HSE06 on r2SCAN geometries predicts that a Zn atom (neighbours O at 1.92, 1.96, 1.99 and 2.10 Å; nearest metal Zn at 2.79 Å; 4.49 Å from the defect) at an O vacancy (charge +1; the missing O was bonded to 1 Ga and 3 Zn; nearest metals Ga at 1.5 Å, Zn at 1.9 Å, Zn at 2.2 Å, Zn at 2.3 Å and Zn at 3.4 Å) in amorphous ternary oxide containing gallium and zinc in a mole ratio of 1 to 5 (remark: not checked against measurements; a learned potential made the glass; the isotropic part lacks core polarization; this form is never the stable one in HSE06) has an isotropic ⁶⁷Zn hyperfine coupling of 7.9 MHz, a principal ⁶⁷Zn hyperfine value (smallest in size) of 6.9 MHz, a principal ⁶⁷Zn hyperfine value (middle in size) of 7.1 MHz and a principal ⁶⁷Zn hyperfine value (largest in size) of 9.6 MHz.

r2SCAN gives a Zn atom (neighbours O at 1.89, 1.90 and 1.92 Å; nearest metal Zn at 2.89 Å; 2.37 Å from the defect) at interstitial H (charge 0; as H on metal; nearest metals Zn at 1.8 Å, Zn at 2.4 Å, Ga at 2.4 Å, In at 2.5 Å and In at 2.9 Å) in amorphous InGaZnO₄ (remark: a learned potential made the glass; the isotropic part lacks core polarization; this form is never the stable one in HSE06) an isotropic ⁶⁷Zn hyperfine coupling of -14.6 MHz, a principal ⁶⁷Zn hyperfine value (smallest in size) of -13.7 MHz, a principal ⁶⁷Zn hyperfine value (middle in size) of -14.0 MHz and a principal ⁶⁷Zn hyperfine value (largest in size) of -16.1 MHz.

LAK on r2SCAN geometries predicts that a Zn atom (neighbours O at 1.94, 1.98, 2.06 and 2.10 Å; nearest metal Zn at 2.60 Å; 4.74 Å from the defect) at an O vacancy (charge +1; the missing O was bonded to 1 Ga and 2 Zn; nearest metals Ga at 1.8 Å, Zn at 2.1 Å, Zn at 2.2 Å, Ga at 2.9 Å and Ga at 3.3 Å) in amorphous ternary oxide containing gallium and zinc in a mole ratio of 1 to 1 (remark: not checked against measurements; a learned potential made the glass; the isotropic part lacks core polarization; this form is never the stable one in HSE06) has an isotropic ⁶⁷Zn hyperfine coupling of 8.5 MHz, a principal ⁶⁷Zn hyperfine value (smallest in size) of 8.0 MHz, a principal ⁶⁷Zn hyperfine value (middle in size) of 8.4 MHz and a principal ⁶⁷Zn hyperfine value (largest in size) of 9.2 MHz.

r2SCAN gives a Zn atom (neighbours O at 1.90, 1.97 and 1.99 Å; H at 1.70 Å; nearest metal Zn at 2.85 Å; 1.7 Å from the defect) at interstitial H (charge 0; as H on metal; nearest metals Zn at 1.6 Å, Zn at 1.7 Å, Zn at 2.8 Å, In at 2.9 Å and Zn at 3.4 Å) in amorphous ternary oxide containing indium and zinc in a mole ratio of 1 to 3 (remark: a learned potential made the glass; the structure isn't a minimum in HSE06; the isotropic part lacks core polarization; this form is never the stable one in HSE06) an isotropic ⁶⁷Zn hyperfine coupling of -17.3 MHz, a principal ⁶⁷Zn hyperfine value (smallest in size) of -7.6 MHz, a principal ⁶⁷Zn hyperfine value (middle in size) of -17.8 MHz and a principal ⁶⁷Zn hyperfine value (largest in size) of -26.4 MHz.

LAK on r2SCAN geometries gives a Zn atom (neighbours O at 1.93, 1.95, 2.03, 2.27 and 2.37 Å; nearest metal Zn at 2.99 Å; 3.49 Å from the defect) at an O vacancy (charge +1; the missing O was bonded to 1 In, 1 Ga and 2 Zn; nearest metals Ga at 1.8 Å, In at 2.0 Å, Zn at 2.1 Å, Zn at 2.1 Å and Zn at 3.5 Å) in amorphous In-Ga-Zn oxide (In:Ga:Zn = 1:3:6) (remark: not checked against measurements; a learned potential made the glass; the isotropic part lacks core polarization; this form is never the stable one in HSE06) an isotropic ⁶⁷Zn hyperfine coupling of 14.7 MHz, a principal ⁶⁷Zn hyperfine value (smallest in size) of 13.8 MHz, a principal ⁶⁷Zn hyperfine value (middle in size) of 14.1 MHz and a principal ⁶⁷Zn hyperfine value (largest in size) of 16.1 MHz.

HSE06 on r2SCAN geometries gives a Zn atom (neighbours O at 1.95, 1.99 and 2.00 Å; H at 1.64 and 1.85 Å; nearest metal Zn at 2.80 Å; 1.64 Å from the defect) at an O vacancy holding two H (charge +1; as two H on metals; the missing O was bonded to 1 In and 3 Zn; nearest metals Zn at 1.7 Å, In at 1.9 Å, Zn at 2.2 Å, Zn at 2.7 Å and In at 3.2 Å) in amorphous ternary oxide containing indium and zinc in a mole ratio of 1 to 2 (remark: a learned potential made the glass; the isotropic part lacks core polarization; this form is never the stable one in HSE06) an isotropic ⁶⁷Zn hyperfine coupling of -55.5 MHz, a principal ⁶⁷Zn hyperfine value (smallest in size) of -36.6 MHz, a principal ⁶⁷Zn hyperfine value (middle in size) of -55.2 MHz and a principal ⁶⁷Zn hyperfine value (largest in size) of -74.8 MHz.

HSE06 on r2SCAN geometries predicts that a Zn atom (neighbours O at 1.89, 1.95, 1.97 and 2.08 Å; nearest metal Ga at 3.04 Å; 4.85 Å from the defect) at an O vacancy (charge +1; the missing O was bonded to 2 Ga and 2 Zn; nearest metals Ga at 1.7 Å, Zn at 2.4 Å, Zn at 2.7 Å, Ga at 2.9 Å and Zn at 3.3 Å) in amorphous ternary oxide containing gallium and zinc in a mole ratio of 1 to 2 (remark: not checked against measurements; a learned potential made the glass; it may ionize in a larger cell; the isotropic part lacks core polarization; this form is never the stable one in HSE06) has an isotropic ⁶⁷Zn hyperfine coupling of 11.1 MHz, a principal ⁶⁷Zn hyperfine value (smallest in size) of 10.4 MHz, a principal ⁶⁷Zn hyperfine value (middle in size) of 10.8 MHz and a principal ⁶⁷Zn hyperfine value (largest in size) of 12.1 MHz.

LAK on r2SCAN geometries predicts that a Zn atom (neighbours O at 1.99, 1.99, 2.00 and 2.05 Å; H at 1.96 Å; nearest metal Ga at 2.77 Å; 1.96 Å from the defect) at an O vacancy holding two H (charge +1; as two H on metals; the missing O was bonded to 4 Zn; nearest metals Zn at 1.8 Å, Zn at 1.9 Å, Zn at 1.9 Å, Zn at 2.1 Å and Ga at 3.5 Å) in amorphous indium gallium zinc oxide with an atomic ratio of In:Ga:Zn = 5:1:6 (remark: a learned potential made the glass; the structure isn't a minimum in HSE06; the isotropic part lacks core polarization; this form is never the stable one in HSE06) has an isotropic ⁶⁷Zn hyperfine coupling of -10.7 MHz, a principal ⁶⁷Zn hyperfine value (smallest in size) of -6.7 MHz, a principal ⁶⁷Zn hyperfine value (middle in size) of -8.9 MHz and a principal ⁶⁷Zn hyperfine value (largest in size) of -16.6 MHz.

r2SCAN predicts that a Zn atom (neighbours O at 1.90, 1.92, 2.00 and 2.23 Å; H at 1.76 Å; nearest metal Zn at 2.82 Å; 1.76 Å from the defect) at interstitial H (charge 0; as H on metal; nearest metals Zn at 1.7 Å, Zn at 1.8 Å, Ga at 2.9 Å, Ga at 3.0 Å and In at 3.1 Å) in amorphous indium gallium zinc oxide with an atomic ratio of In:Ga:Zn = 1:4:1 (remark: a learned potential made the glass; the structure isn't a minimum in HSE06; the isotropic part lacks core polarization; this form is never the stable one in HSE06) has an isotropic ⁶⁷Zn hyperfine coupling of -46.6 MHz, a principal ⁶⁷Zn hyperfine value (smallest in size) of -28.8 MHz, a principal ⁶⁷Zn hyperfine value (middle in size) of -49.8 MHz and a principal ⁶⁷Zn hyperfine value (largest in size) of -61.2 MHz.

r2SCAN predicts that a Zn atom (neighbours O at 1.93, 1.93 and 2.02 Å; nearest metal Zn at 2.74 Å; 1.94 Å from the defect) at an O vacancy (charge +1; the missing O was bonded to 4 Zn; nearest metals Zn at 1.9 Å, Zn at 1.9 Å, Zn at 2.0 Å, Zn at 2.1 Å and Zn at 3.5 Å) in amorphous ternary oxide containing indium and zinc in a mole ratio of 1 to 5 (remark: not checked against measurements; a learned potential made the glass; it may ionize in a larger cell; the isotropic part lacks core polarization; this form is never the stable one in HSE06) has an isotropic ⁶⁷Zn hyperfine coupling of 144 MHz, a principal ⁶⁷Zn hyperfine value (smallest in size) of 135 MHz, a principal ⁶⁷Zn hyperfine value (middle in size) of 138 MHz and a principal ⁶⁷Zn hyperfine value (largest in size) of 159 MHz.

LAK on r2SCAN geometries predicts that a Zn atom (neighbours O at 1.89, 1.94 and 2.02 Å; nearest metal In at 3.04 Å; 1.84 Å from the defect) at an O vacancy (charge +1; the missing O was bonded to 2 In and 2 Zn; nearest metals Zn at 1.8 Å, In at 2.2 Å, In at 2.5 Å, Zn at 2.6 Å and Ga at 3.3 Å) in amorphous indium gallium zinc oxide with an atomic ratio of In:Ga:Zn = 1:1:2 (remark: not checked against measurements; a learned potential made the glass; the isotropic part lacks core polarization; this form is never the stable one in HSE06) has an isotropic ⁶⁷Zn hyperfine coupling of 126 MHz, a principal ⁶⁷Zn hyperfine value (smallest in size) of 115 MHz, a principal ⁶⁷Zn hyperfine value (middle in size) of 120 MHz and a principal ⁶⁷Zn hyperfine value (largest in size) of 142 MHz.

LAK on r2SCAN geometries gives a Zn atom (neighbours O at 1.88, 1.97, 2.03 and 2.17 Å; H at 1.83 Å; nearest metal Zn at 2.84 Å; 1.83 Å from the defect) at interstitial H (charge 0; as H on metal; nearest metals Zn at 1.8 Å, Zn at 2.1 Å, Ga at 2.4 Å, Zn at 2.4 Å and Zn at 2.9 Å) in amorphous indium gallium zinc oxide with an atomic ratio of In:Ga:Zn = 1:1:4 (remark: a learned potential made the glass; the isotropic part lacks core polarization; this form is never the stable one in HSE06) an isotropic ⁶⁷Zn hyperfine coupling of -40.6 MHz, a principal ⁶⁷Zn hyperfine value (smallest in size) of -26.1 MHz, a principal ⁶⁷Zn hyperfine value (middle in size) of -41.0 MHz and a principal ⁶⁷Zn hyperfine value (largest in size) of -54.7 MHz.